Relaxed structures from a DFT study of Si on Al's site at the As core of the 30° Shockley partial in AlAs (F-43m)

They can include metastable forms and reference structures, such as a clean host or a free molecule. Learned potentials proposed many of the starting structures, and made any amorphous part.

The defect in the dipole's cell (Al287As288Si, charge -1), relaxed in r2SCAN:
576
Lattice="21.4726 -19.6914 0.9582 20.3661 19.6914 -0.876 0 0 16.0645" pbc="T T T"
As 12.515 9.414 -0.374
Al 14.852 10.224 -0.254
Al 28.777 10.229 -0.324
As 17.221 6.134 -0.205
As 24.193 6.126 -0.181
Al 19.546 6.946 -0.175
Al 26.505 6.942 -0.238
As 19.518 9.405 -0.189
As 26.471 9.398 -0.242
Al 21.84 10.221 -0.186
As 14.875 12.688 -0.23
Al 17.207 13.504 -0.156
Al 24.158 13.499 -0.18
Al 24.265 3.669 -0.124
As 21.84 12.681 -0.149
As 17.264 15.964 -0.068
As 24.179 15.962 -0.101
Al 15.217 0.402 0.032
Al 19.594 16.799 -0.046
As 12.958 -0.471 0.119
Al 26.909 -2.87 0.222
Al 13.014 -2.935 0.262
As 29.344 -6.96 0.388
Al 10.747 -6.301 0.444
As 10.768 -3.884 0.448
As 31.692 -3.603 0.369
Al 31.672 -6.088 0.475
As 8.409 -7.025 0.581
Al 6.123 -2.911 0.732
Al 34.047 -2.822 0.824
As 6.168 -0.4 0.926
Al 3.892 0.444 0.996
As 41.238 -0.428 1.057
Al 38.953 0.411 1.123
As 34.212 -0.377 1.221
As 4.22 2.882 1.222
Al 6.585 3.64 1.308
As 6.664 6.105 1.414
Al 34.546 3.75 1.473
As 34.586 6.2 1.507
As 32.239 3.018 1.63
Al 9.005 6.913 1.571
Al 11.346 10.254 1.613
As 11.444 2.811 1.672
As 13.709 6.128 1.712
Al 29.958 7.004 1.651
As 29.942 9.447 1.669
Al 13.775 3.667 1.79
Al 27.727 3.677 1.823
As 20.716 6.129 1.838
As 27.666 6.137 1.765
Al 16.041 6.946 1.791
Al 23.032 6.943 1.827
As 16.023 9.407 1.766
As 22.997 9.398 1.817
Al 18.351 10.222 1.818
Al 25.311 10.211 1.775
As 25.3 12.663 1.809
As 9.544 -0.638 1.886
As 30.08 -0.436 1.915
As 18.472 2.857 1.886
As 25.424 2.852 1.89
Al 20.786 3.672 1.898
As 18.361 12.681 1.852
Al 20.685 13.5 1.869
Al 23.04 16.791 1.929
As 23.257 -0.43 2.036
Al 18.637 0.404 2.031
Al 25.563 0.395 2.001
As 20.723 15.958 1.951
As 16.351 -0.426 2.058
Al 11.78 0.403 2.07
As 18.755 -16.818 2.21
Al 21.073 -15.989 2.18
Al 21.141 -6.155 2.248
As 21.081 -3.698 2.175
Al 16.454 -2.883 2.186
Al 23.399 -2.885 2.181
As 21.145 -13.529 2.252
Al 16.529 -12.691 2.304
Al 23.472 -12.718 2.272
As 23.495 -10.256 2.292
As 16.532 -10.235 2.325
Al 18.846 -9.425 2.283
As 18.823 -6.967 2.261
As 25.817 -6.993 2.307
Al 14.195 -6.182 2.325
As 14.165 -3.728 2.268
As 28.098 -3.699 2.271
Al 30.42 -2.838 2.305
Al 32.212 0.666 2.299
Al 11.906 -9.478 2.437
Al 25.829 -9.46 2.353
As 11.904 -7.044 2.447
Al 28.142 -6.159 2.372
Al 9.565 -3.076 2.42
As 30.497 -10.296 2.478
As 32.839 -6.956 2.514
Al 7.248 -6.235 2.605
Al 35.182 -6.165 2.727
As 7.255 -3.796 2.67
As 35.236 -3.703 2.814
Si 7.457 0.299 2.842
Al 37.59 -2.89 2.909
As 2.763 -0.439 2.952
Al 0.501 0.419 3.021
As 37.811 -0.434 3.117
Al 35.512 0.371 3.216
As 7.812 2.683 3.277
As 35.663 2.855 3.443
Al 33.434 7.002 3.538
Al 10.221 3.528 3.65
As 10.172 6.028 3.601
As 12.51 9.397 3.642
Al 31.146 3.823 3.672
As 31.105 6.256 3.659
Al 12.506 6.916 3.699
Al 28.782 10.245 3.694
As 14.971 2.857 3.829
As 28.891 2.855 3.821
As 17.225 6.134 3.81
As 24.197 6.13 3.834
Al 19.548 6.946 3.841
Al 26.507 6.955 3.777
As 19.521 9.404 3.826
As 26.475 9.409 3.774
Al 14.846 10.223 3.763
Al 21.842 10.221 3.83
As 14.866 12.69 3.789
Al 24.161 13.503 3.832
As 21.953 2.852 3.917
Al 17.292 3.677 3.877
Al 24.26 3.672 3.891
As 21.845 12.679 3.863
Al 17.201 13.504 3.864
As 24.201 15.957 3.896
As 26.69 -0.429 4.043
Al 15.161 0.404 4.031
Al 22.092 0.396 4.033
Al 28.994 0.377 3.96
As 17.255 15.965 3.959
Al 19.588 16.797 3.977
As 12.88 -0.442 4.1
As 19.792 -0.422 4.054
As 22.223 -16.816 4.18
Al 17.6 -15.996 4.233
Al 24.564 -15.998 4.214
As 17.607 -3.696 4.206
As 24.577 -3.708 4.213
Al 19.913 -2.877 4.175
Al 26.898 -2.877 4.246
As 17.669 -13.53 4.299
As 24.634 -13.539 4.284
Al 19.985 -12.711 4.268
As 20.002 -10.248 4.291
Al 15.374 -9.426 4.346
Al 22.324 -9.435 4.293
As 15.353 -6.973 4.334
As 22.308 -6.975 4.267
Al 17.661 -6.152 4.271
Al 24.635 -6.167 4.296
Al 12.98 -2.901 4.252
Al 26.987 -12.781 4.391
As 27.009 -10.298 4.374
As 13.067 -10.247 4.439
As 29.346 -6.965 4.402
Al 10.725 -6.22 4.444
As 10.714 -3.783 4.432
As 31.705 -3.598 4.381
Al 29.334 -9.446 4.464
Al 31.674 -6.089 4.489
As 8.405 -7.001 4.604
Al 6.142 -2.866 4.672
Al 34.082 -2.855 4.828
As 6.399 -0.435 4.824
Al 4.081 0.363 4.875
Al 32.281 0.666 4.888
As 41.206 -0.43 5.101
Al 38.914 0.408 5.169
As 4.273 2.819 5.233
As 34.418 -0.447 5.26
Al 6.669 3.456 5.391
As 6.7 5.987 5.424
Al 34.569 3.755 5.476
As 34.595 6.204 5.528
Al 9.009 6.894 5.581
Al 11.346 10.252 5.626
As 11.453 2.79 5.721
As 32.281 2.997 5.652
As 13.716 6.13 5.728
Al 29.953 7.022 5.683
As 29.94 9.464 5.692
As 9.441 -0.533 5.821
Al 13.762 3.665 5.807
Al 27.718 3.685 5.813
As 27.664 6.146 5.779
Al 16.045 6.95 5.803
Al 23.035 6.947 5.843
As 16.028 9.411 5.779
As 23.002 9.404 5.834
Al 18.357 10.225 5.832
Al 25.317 10.226 5.792
As 25.309 12.679 5.824
As 18.47 2.86 5.905
As 25.417 2.855 5.903
Al 20.786 3.673 5.916
As 20.718 6.131 5.856
As 18.372 12.685 5.865
Al 20.696 13.507 5.88
Al 23.075 16.802 5.928
As 30.277 -0.369 5.958
Al 18.615 0.405 6.042
Al 25.53 0.397 6.032
As 20.75 15.966 5.96
As 16.317 -0.415 6.062
As 23.234 -0.431 6.064
Al 11.655 0.327 6.086
As 18.746 -16.82 6.226
Al 21.068 -15.993 6.196
As 21.077 -3.697 6.199
Al 16.429 -2.871 6.2
Al 23.393 -2.885 6.201
As 21.143 -13.531 6.268
Al 16.534 -12.686 6.323
Al 23.468 -12.712 6.285
As 23.497 -10.25 6.303
As 16.533 -10.231 6.349
Al 18.847 -9.421 6.303
As 18.821 -6.965 6.285
As 25.826 -6.981 6.316
Al 14.179 -6.153 6.339
Al 21.138 -6.154 6.268
As 14.132 -3.697 6.276
As 28.124 -3.678 6.283
Al 30.452 -2.801 6.317
Al 25.832 -9.448 6.355
Al 28.154 -6.145 6.384
Al 9.549 -2.866 6.416
As 30.498 -10.31 6.487
Al 11.896 -9.439 6.453
As 11.881 -6.995 6.451
As 32.836 -6.958 6.53
Al 7.243 -6.157 6.623
As 7.247 -3.713 6.678
Al 35.179 -6.164 6.753
As 35.226 -3.702 6.855
Al 37.578 -2.883 6.936
As 2.894 -0.427 6.901
Al 0.596 0.406 6.998
As 37.764 -0.424 7.176
Al 35.466 0.432 7.303
As 7.925 2.759 7.465
As 35.666 2.891 7.471
As 10.214 6.111 7.621
Al 33.428 7.01 7.553
Al 10.235 3.64 7.664
Al 31.123 3.762 7.663
As 31.114 6.214 7.664
Al 12.536 6.959 7.713
As 12.528 9.43 7.658
Al 28.775 10.267 7.706
Al 8.276 0.287 7.772
As 14.967 2.864 7.849
As 28.857 2.881 7.827
As 17.225 6.14 7.827
Al 26.506 6.955 7.795
As 19.522 9.409 7.843
As 26.475 9.413 7.791
Al 14.862 10.236 7.778
Al 21.843 10.226 7.846
As 14.884 12.698 7.803
Al 24.162 13.508 7.845
Al 29.028 0.43 7.91
As 21.953 2.852 7.937
Al 17.286 3.681 7.894
Al 24.263 3.674 7.91
As 24.195 6.132 7.853
Al 19.548 6.95 7.857
As 21.846 12.684 7.881
Al 17.217 13.511 7.876
As 24.193 15.964 7.921
As 26.728 -0.419 8.029
As 17.28 15.97 7.965
Al 19.616 16.803 7.986
As 12.872 -0.424 8.121
As 19.762 -0.419 8.076
Al 15.147 0.41 8.055
Al 22.07 0.395 8.058
As 22.241 -16.822 8.182
Al 24.58 -16.005 8.193
As 17.586 -3.688 8.222
As 24.587 -3.702 8.224
Al 19.897 -2.875 8.192
Al 17.61 -15.99 8.254
As 17.674 -13.527 8.317
As 24.643 -13.542 8.28
Al 26.993 -12.771 8.35
Al 19.99 -12.708 8.284
As 20.008 -10.247 8.306
Al 22.329 -9.433 8.307
As 15.336 -6.959 8.35
As 22.315 -6.973 8.281
Al 24.64 -6.162 8.306
Al 17.648 -6.146 8.289
Al 12.962 -2.875 8.282
Al 26.909 -2.869 8.253
As 27.01 -10.291 8.364
Al 15.365 -9.415 8.363
As 29.345 -6.967 8.415
As 10.686 -3.737 8.418
As 31.693 -3.605 8.4
As 13.052 -10.226 8.456
Al 29.337 -9.447 8.469
Al 10.712 -6.174 8.46
Al 31.673 -6.091 8.505
As 8.399 -6.98 8.607
Al 6.134 -2.881 8.737
Al 34.048 -2.824 8.857
Al 3.994 0.445 8.941
As 6.232 -0.429 8.954
As 41.287 -0.426 9.091
Al 38.988 0.406 9.157
As 4.28 2.89 9.242
As 34.213 -0.379 9.257
Al 6.658 3.673 9.363
As 6.677 6.139 9.432
Al 34.548 3.75 9.505
As 34.589 6.2 9.539
Al 9.02 6.935 9.595
Al 11.355 10.267 9.644
As 11.461 2.847 9.732
As 32.24 3.019 9.661
As 13.722 6.148 9.747
Al 29.958 7.021 9.681
As 29.939 9.47 9.696
Al 13.776 3.687 9.83
As 27.669 6.146 9.796
Al 16.05 6.958 9.823
As 16.032 9.418 9.799
Al 18.36 10.231 9.85
Al 25.315 10.225 9.808
As 25.306 12.68 9.84
As 30.082 -0.436 9.945
As 18.461 2.859 9.923
As 25.426 2.855 9.922
Al 20.779 3.671 9.933
Al 27.728 3.684 9.855
As 20.714 6.13 9.872
Al 23.031 6.947 9.86
As 23 9.405 9.85
As 18.374 12.691 9.885
Al 20.698 13.512 9.899
As 9.453 -0.452 9.961
Al 25.563 0.397 10.033
As 20.753 15.973 9.986
Al 23.076 16.813 9.952
As 16.275 -0.411 10.104
As 23.258 -0.429 10.067
Al 11.689 0.414 10.096
Al 18.585 0.403 10.071
As 18.766 -16.821 10.238
Al 21.085 -15.996 10.201
As 21.081 -3.697 10.207
Al 16.413 -2.867 10.223
Al 23.399 -2.885 10.212
As 21.153 -13.534 10.279
Al 16.531 -12.689 10.336
Al 23.478 -12.718 10.29
As 23.499 -10.257 10.315
Al 18.848 -9.423 10.314
As 18.824 -6.966 10.292
As 25.819 -6.989 10.326
Al 21.141 -6.154 10.279
As 14.109 -3.685 10.304
As 28.101 -3.699 10.3
Al 30.422 -2.837 10.335
Al 32.212 0.667 10.329
As 16.534 -10.233 10.356
Al 25.831 -9.454 10.358
Al 28.145 -6.158 10.398
Al 14.167 -6.141 10.361
Al 9.512 -2.866 10.398
As 30.506 -10.278 10.508
Al 11.884 -9.405 10.473
As 11.854 -6.946 10.481
As 32.845 -6.946 10.546
Al 7.249 -6.187 10.64
As 7.251 -3.745 10.709
Al 35.189 -6.158 10.759
As 35.244 -3.698 10.846
Al 37.6 -2.887 10.94
As 2.881 -0.411 10.971
Al 7.439 0.401 10.997
As 37.826 -0.433 11.144
Al 0.581 0.412 11.05
Al 35.524 0.37 11.244
As 7.799 2.834 11.394
As 35.67 2.853 11.471
As 10.186 6.077 11.639
Al 33.432 7.013 11.56
Al 10.178 3.589 11.663
Al 31.147 3.826 11.7
As 31.106 6.261 11.684
Al 12.516 6.939 11.731
As 12.519 9.417 11.676
Al 28.784 10.255 11.724
As 17.22 6.132 11.845
Al 26.508 6.96 11.808
As 26.477 9.417 11.806
Al 14.854 10.233 11.795
As 14.874 12.699 11.822
As 14.955 2.856 11.872
As 21.953 2.851 11.949
As 28.893 2.857 11.851
Al 17.282 3.672 11.916
Al 24.26 3.673 11.922
As 24.197 6.132 11.866
Al 19.545 6.946 11.875
As 19.521 9.406 11.86
Al 21.843 10.224 11.863
As 21.849 12.685 11.898
Al 17.209 13.511 11.895
Al 24.166 13.507 11.864
As 24.205 15.971 11.943
Al 28.997 0.378 11.99
As 17.265 15.971 11.991
Al 19.599 16.803 12.005
As 19.783 -0.423 12.074
As 26.694 -0.429 12.072
Al 15.074 0.402 12.099
Al 22.086 0.394 12.06
As 22.236 -16.816 12.203
Al 24.571 -15.989 12.208
As 17.597 -3.695 12.225
As 24.581 -3.71 12.241
Al 19.906 -2.879 12.201
As 12.744 -0.416 12.204
Al 17.607 -15.999 12.259
As 17.676 -13.533 12.326
As 24.638 -13.528 12.304
Al 19.992 -12.713 12.293
As 20.009 -10.251 12.318
Al 22.33 -9.436 12.319
As 22.313 -6.977 12.295
Al 17.657 -6.151 12.297
Al 24.639 -6.17 12.322
Al 12.938 -2.868 12.311
Al 26.901 -2.877 12.276
Al 26.973 -12.713 12.378
As 13.063 -10.231 12.448
As 27.004 -10.248 12.389
Al 15.374 -9.42 12.37
As 15.347 -6.967 12.35
As 29.349 -6.951 12.433
As 31.708 -3.591 12.412
Al 29.339 -9.427 12.49
Al 10.683 -6.107 12.495
Al 31.679 -6.08 12.52
As 10.617 -3.619 12.488
As 8.399 -6.986 12.635
Al 6.159 -2.907 12.763
Al 34.085 -2.852 12.858
Al 32.28 0.668 12.917
As 6.34 -0.447 13
Al 4.045 0.421 13.003
As 41.235 -0.423 13.119
Al 38.933 0.409 13.193
As 34.419 -0.444 13.285
As 4.254 2.878 13.264
Al 6.599 3.7 13.353
As 6.662 6.157 13.444
Al 34.571 3.755 13.5
As 34.597 6.203 13.545
Al 9.009 6.937 13.608
As 32.282 2.999 13.68
Al 29.955 7.016 13.711
As 29.942 9.458 13.717
Al 11.351 10.266 13.659
As 11.395 2.785 13.752
Al 13.741 3.647 13.846
Al 27.719 3.683 13.843
As 13.699 6.115 13.764
As 27.664 6.144 13.808
Al 16.034 6.939 13.838
As 16.022 9.403 13.812
Al 25.313 10.214 13.826
As 18.471 2.856 13.937
As 25.418 2.853 13.933
Al 20.786 3.67 13.948
As 20.716 6.128 13.888
Al 23.033 6.943 13.875
As 22.998 9.4 13.867
Al 18.352 10.22 13.864
As 18.369 12.682 13.898
As 25.298 12.669 13.862
Al 20.693 13.505 13.914
As 30.278 -0.367 13.99
As 20.743 15.966 13.997
Al 23.064 16.803 13.97
As 16.318 -0.425 14.079
As 23.238 -0.436 14.086
Al 18.617 0.4 14.065
Al 25.533 0.395 14.059
Al 21.071 -15.992 14.218
As 21.08 -3.702 14.222
Al 16.432 -2.881 14.225
Al 23.397 -2.89 14.229
As 18.751 -16.819 14.255
As 21.146 -13.53 14.297
Al 16.538 -12.689 14.347
Al 23.471 -12.708 14.31
As 23.498 -10.247 14.335
Al 18.851 -9.425 14.329
As 18.825 -6.969 14.306
Al 21.142 -6.158 14.295
As 14.134 -3.713 14.291
As 28.126 -3.675 14.315
Al 30.453 -2.798 14.349
Al 11.633 0.375 14.29
As 16.537 -10.235 14.369
Al 25.829 -9.438 14.389
As 11.877 -6.994 14.447
As 25.826 -6.973 14.351
Al 14.183 -6.167 14.363
Al 28.155 -6.14 14.417
As 30.501 -10.277 14.523
Al 11.895 -9.442 14.463
As 32.839 -6.947 14.563
Al 9.533 -2.99 14.642
Al 7.241 -6.215 14.67
Al 35.182 -6.159 14.785
As 7.232 -3.768 14.758
As 35.226 -3.697 14.886
Al 37.577 -2.88 14.964
As 2.861 -0.421 14.983
Al 0.563 0.414 15.051
Al 7.37 0.458 15.051
As 37.761 -0.42 15.193
As 9.524 -0.6 15.333
Al 35.463 0.435 15.327
As 7.779 2.871 15.37
As 35.664 2.895 15.5
Al 33.432 6.995 15.572
Al 10.17 3.608 15.682
Al 31.124 3.757 15.693
As 10.178 6.086 15.652
As 31.115 6.207 15.693
Al 12.513 6.937 15.746
Al 29.028 0.429 15.942
As 14.969 2.849 15.877
As 28.856 2.879 15.858
Al 17.29 3.677 15.925
As 21.956 2.848 15.966
As 19.78 -0.425 16.092
As 26.727 -0.42 16.061
Al 22.082 0.392 16.082
As 22.22 -16.816 16.22
Al 24.548 -15.987 16.228
As 17.601 -3.7 16.24
Al 19.908 -2.88 16.217
Al 17.61 -15.988 16.284
As 17.674 -13.525 16.347
As 24.631 -13.528 16.321
Al 19.99 -12.708 16.314
As 20.008 -10.247 16.337
Al 22.33 -9.434 16.341
As 22.314 -6.974 16.314
Al 17.658 -6.157 16.313
Al 24.641 -6.165 16.345
As 24.587 -3.705 16.258
Al 26.971 -12.733 16.412
As 27.002 -10.264 16.415
Al 15.371 -9.432 16.386
As 15.348 -6.978 16.367
As 13.058 -10.245 16.462
Al 29.335 -9.439 16.51
